According to DFT (r2SCAN), an O atom (bonded to 2 Ga and 1 Zn; 3.77 Å from the defect) at an O vacancy holding one H (charge -1; as H on metal; the missing O was bonded to 1 Ga and 2 Zn; nearest metals Zn at 1.9 Å, Ga at 2.0 Å, Zn at 2.1 Å, Ga at 2.6 Å and Zn at 2.9 Å) in InGaZnO4 in the amorphous phase (remark: such values missed their lab check; a learned potential made the glass; metals trap two of the electrons, and in HSE06 such forms are almost never as stable as charge +1; includes a lasting rearrangement of the glass) has a quadrupole coupling C_Q of ¹⁷O of 5.27 MHz and a field-gradient asymmetry η of 0.05.